First-principles data

In2MoWN6 [R3] by optB88-vdW (remark: doubtful: it includes the strain energy of another functional's geometry) -> formation energy from the elements -0.4 eV per atom
V₃CaO₈ [C2/m] by optB88-vdW -> computed bandgap energy 0.0 eV
CaSrTe₄ [P4/nbm], +1.6% strain applied along the [110] axis by r2SCAN -> mean atomic volume 34 Å³ per atom
SnZrS₄ [P-4m2], -1% strain applied along the [001] axis by PBEsol -> strain energy 0.360 meV atom⁻¹, σ_uniaxial (tensile > 0) -0.462 GPa
Au₂AgCsSe₂ [C2/m], +1.6% isotropic strain within the (001) plane by DD-RSH-CAM -> computed direct gap E_g,dir 3.663 eV
Ta2MoWPt2Al10 [Fmm2], at 5 GPa by PBEsol -> mean atomic volume 15 Å³ per atom
NiPtTe10 [C2/m], -2% biaxial strain in the (001) plane by HISS -> near-Fermi-level density of states (DOS, window half-width ≈ 0.4 eV) 0.261 states/eV per atom
GaAuLaCa [F-43m] by r2SCAN -> near-Fermi-level density of states (DOS, window half-width ≈ 0.4 eV) 0.595 states/eV per atom